GGA-PBE predicts that Ta3VOs2B3 (space group Pmma) has a magnetization M of 0.00 Bohr magnetons per atom. r2SCAN+U predicts that Fe3O6V (space group P-1, #2) has a theoretical density of 4.69 g cm⁻³.